We ran r²SCAN on ScBP2 [P-3m1] and found that its mean density of states in a window of roughly ±0.2 eV centred on E_F is 0.432 states/eV per atom.